NbTa2CN2 (P3m1, no. 156), Mo at the Nb position, 1 of 4 replaced
functional: DFT (r2SCAN)
density of states within about 0.4 eV of the Fermi energy: 0.365 states/eV per atom